First-principles data

| crystal | system | theory | remark | result |
|---|---|---|---|---|
| the reaction HCOOH* → CHOH* + O* on Mo(321) precovered with 2.4 (Cp) per nm² | 1.67 nm² cell | r2SCAN+rVV10//rev-vdW-DF2 | the same calculation in rev-vdW-DF2 missed its lab check on clean surfaces' barriers; the layer has a lower arrangement that the search missed | activation barrier from the adsorbed reactant 0.30 eV; reverse activation barrier from the separately adsorbed products 1.49 eV |
| reaction Ir(C2H4)2(Cp)* → Ir(C2H4)2* + (Cp)* on Ir(211) precovered with 1.6 (Cp) per nm² | lateral cell area: 1.82 nm² | rev-vdW-DF2 | this method missed its lab check on clean surfaces' barriers; an adsorbate's ring lies on the surface, and has nearly left its metal; the barrier may be too high, as the path starts above the reactants' lowest state; the saddle has no imaginary mode on a rigid slab | activation barrier from the adsorbed reactant 0.29 eV |